| compound | system | functional | remark | result |
|---|---|---|---|---|
| Cr–Tc pair (neutral atoms, isolated) | lowest state found, impact parameter b = 0, vs. Ecm | scalar-relativistic CCSD(T) | not checked against measurements; less sure, as one determinant describes the pair poorly | distance of closest approach (at 1 eV) 1.558 Å; distance of closest approach (at 3 eV) 1.485 Å; distance of closest approach (at 10 eV) 1.362 Å |
| an isolated pair of neutral Ru and Lu atoms | lowest electronic state found, head-on collision, by centre-of-mass energy | scalar-relativistic LDA | not checked against measurements | distance of closest approach (at 1 eV) 1.626 Å; distance of closest approach (at 3 eV) 1.583 Å; distance of closest approach (at 10 eV) 1.487 Å; distance of closest approach (at 30 eV) 1.340 Å; distance of closest approach (at 100 eV) 1.131 Å; distance of closest approach (at 300 eV) 0.925 Å |
| an isolated pair of neutral Zr and Cd atoms | lowest electronic state found, head-on collision, by centre-of-mass energy | scalar-relativistic PBE0 | not checked against measurements | distance of closest approach (at 1 eV) 2.284 Å; distance of closest approach (at 3 eV) 2.080 Å; distance of closest approach (at 10 eV) 1.785 Å; distance of closest approach (at 30 eV) 1.489 Å; distance of closest approach (at 100 eV) 1.178 Å; distance of closest approach (at 300 eV) 0.927 Å |
| V–Hg pair (neutral atoms, isolated) | lowest state found, impact parameter b = 0, vs. Ecm | scalar-relativistic r²SCAN | not checked against measurements | distance of closest approach (at 300 eV) 0.877 Å; distance of closest approach (at 1000 eV) 0.648 Å; distance of closest approach (at 3000 eV) 0.4638 Å |
| an isolated pair of neutral Mn and Hf atoms | lowest electronic state found, head-on collision, by centre-of-mass energy | scalar-relativistic PBE0 | not checked against measurements; lacks spin-orbit coupling, which matters here | distance of closest approach (at 1 eV) 1.784 Å; distance of closest approach (at 3 eV) 1.637 Å; distance of closest approach (at 10 eV) 1.442 Å; distance of closest approach (at 30 eV) 1.254 Å; distance of closest approach (at 100 eV) 1.032 Å |
| an isolated pair of neutral Pd and Re atoms | lowest electronic state found, head-on collision, by centre-of-mass energy | scalar-relativistic PBE0 | not checked against measurements; lacks spin-orbit coupling, which matters here | distance of closest approach (at 1 eV) 1.910 Å; distance of closest approach (at 3 eV) 1.821 Å; distance of closest approach (at 10 eV) 1.645 Å; distance of closest approach (at 30 eV) 1.426 Å; distance of closest approach (at 100 eV) 1.181 Å |
| Mg–Rb pair (neutral atoms, isolated) | lowest state found, impact parameter b = 0, vs. Ecm | scalar-relativistic Hartree-Fock | not checked against measurements | distance of closest approach (at 1000 eV) 0.4893 Å; distance of closest approach (at 3000 eV) 0.3184 Å |
| B–Ge pair (neutral atoms, isolated) | lowest state found, impact parameter b = 0, vs. Ecm | scalar-relativistic r²SCAN | not checked against measurements | distance of closest approach (at 1 eV) 1.450 Å; distance of closest approach (at 3 eV) 1.372 Å; distance of closest approach (at 10 eV) 1.213 Å; distance of closest approach (at 30 eV) 0.990 Å; distance of closest approach (at 100 eV) 0.726 Å; distance of closest approach (at 300 eV) 0.527 Å |
| Si–Hg pair (neutral atoms, isolated) | lowest state found, impact parameter b = 0, vs. Ecm | scalar-relativistic r²SCAN | not checked against measurements | distance of closest approach (at 1000 eV) 0.582 Å; distance of closest approach (at 3000 eV) 0.4066 Å |
| an isolated pair of neutral Br and Mo atoms | lowest electronic state found, head-on collision, by centre-of-mass energy | scalar-relativistic PBE0 | not checked against measurements | distance of closest approach (at 1 eV) 1.871 Å; distance of closest approach (at 3 eV) 1.796 Å; distance of closest approach (at 10 eV) 1.635 Å; distance of closest approach (at 30 eV) 1.415 Å; distance of closest approach (at 100 eV) 1.139 Å; distance of closest approach (at 300 eV) 0.885 Å |
| an isolated pair of neutral O and In atoms | lowest electronic state found, head-on collision, by centre-of-mass energy | scalar-relativistic CCSD(T) | not checked against measurements | distance of closest approach (at 1000 eV) 0.4638 Å; distance of closest approach (at 3000 eV) 0.2995 Å |
| H–N pair (neutral atoms, isolated) | lowest state found, impact parameter b = 0, vs. Ecm | scalar-relativistic MP2 | not checked against measurements | distance of closest approach (at 1 eV) 0.712 Å; distance of closest approach (at 3 eV) 0.668 Å; distance of closest approach (at 10 eV) 0.575 Å; distance of closest approach (at 30 eV) 0.4499 Å; distance of closest approach (at 100 eV) 0.2934 Å; distance of closest approach (at 300 eV) 0.1627 Å |
| S–Ti pair (neutral atoms, isolated) | lowest state found, impact parameter b = 0, vs. Ecm | scalar-relativistic CCSD(T) | not checked against measurements | distance of closest approach (at 1000 eV) 0.4568 Å; distance of closest approach (at 3000 eV) 0.2987 Å |
| Li–Sr pair (neutral atoms, isolated) | lowest state found, impact parameter b = 0, vs. Ecm | scalar-relativistic CCSD(T) | not checked against measurements | distance of closest approach (at 1 eV) 2.450 Å; distance of closest approach (at 3 eV) 1.904 Å; distance of closest approach (at 30 eV) 1.058 Å; distance of closest approach (at 100 eV) 0.730 Å; distance of closest approach (at 300 eV) 0.4995 Å; distance of closest approach (at 1000 eV) 0.3025 Å |
| an isolated pair of neutral H and Mo atoms | lowest electronic state found, head-on collision, by centre-of-mass energy | scalar-relativistic ωB97M-V | not checked against measurements | distance of closest approach (at 1 eV) 1.196 Å; distance of closest approach (at 3 eV) 1.110 Å; distance of closest approach (at 10 eV) 0.940 Å; distance of closest approach (at 30 eV) 0.738 Å; distance of closest approach (at 100 eV) 0.519 Å; distance of closest approach (at 300 eV) 0.3382 Å |
| B–Hg pair (neutral atoms, isolated) | lowest state found, impact parameter b = 0, vs. Ecm | scalar-relativistic Hartree-Fock | not checked against measurements | distance of closest approach (at 1000 eV) 0.4313 Å; distance of closest approach (at 3000 eV) 0.2817 Å |
| H–Ag pair (neutral atoms, isolated) | lowest state found, impact parameter b = 0, vs. Ecm | scalar-relativistic ωB97M-V | not checked against measurements | distance of closest approach (at 1000 eV) 0.1944 Å; distance of closest approach (at 3000 eV) 0.1044 Å |
| an isolated pair of neutral Kr atoms | lowest electronic state found, head-on collision, by centre-of-mass energy | scalar-relativistic PBE0 | the same calculation in r2SCAN missed its lab check on noble gases' repulsion below 80 eV | distance of closest approach (at 1000 eV) 0.624 Å; distance of closest approach (at 3000 eV) 0.4388 Å |
| an isolated pair of neutral V and Tl atoms | lowest electronic state found, head-on collision, by centre-of-mass energy | scalar-relativistic Hartree-Fock | not checked against measurements; lacks spin-orbit coupling, which matters here | distance of closest approach (at 3 eV) 2.111 Å; distance of closest approach (at 10 eV) 1.784 Å; distance of closest approach (at 30 eV) 1.480 Å; distance of closest approach (at 100 eV) 1.157 Å |
| an isolated pair of neutral Ne and Pb atoms | lowest electronic state found, head-on collision, by centre-of-mass energy | scalar-relativistic CCSD(T) | not checked against measurements | distance of closest approach (at 300 eV) 0.770 Å; distance of closest approach (at 1000 eV) 0.540 Å; distance of closest approach (at 3000 eV) 0.3689 Å |
| free pair of neutral nickel atoms | lowest state found, impact parameter b = 0, vs. Ecm | scalar-relativistic ωB97M-V | not checked against measurements | distance of closest approach (at 1000 eV) 0.527 Å; distance of closest approach (at 3000 eV) 0.377 Å |
| an isolated pair of neutral B and Cl atoms | lowest electronic state found, head-on collision, by centre-of-mass energy | scalar-relativistic PBE0 | not checked against measurements | distance of closest approach (at 1 eV) 1.242 Å; distance of closest approach (at 3 eV) 1.199 Å; distance of closest approach (at 10 eV) 1.096 Å; distance of closest approach (at 30 eV) 0.940 Å; distance of closest approach (at 100 eV) 0.704 Å; distance of closest approach (at 300 eV) 0.4695 Å |
| an isolated pair of neutral Mg and Sb atoms | lowest electronic state found, head-on collision, by centre-of-mass energy | scalar-relativistic r²SCAN | not checked against measurements | distance of closest approach (at 1000 eV) 0.527 Å |
| Kr–Ru pair (neutral atoms, isolated) | lowest state found, impact parameter b = 0, vs. Ecm | scalar-relativistic r²SCAN | not checked against measurements | distance of closest approach (at 1 eV) 2.297 Å; distance of closest approach (at 3 eV) 1.973 Å; distance of closest approach (at 10 eV) 1.688 Å; distance of closest approach (at 30 eV) 1.423 Å; distance of closest approach (at 100 eV) 1.142 Å; distance of closest approach (at 300 eV) 0.901 Å |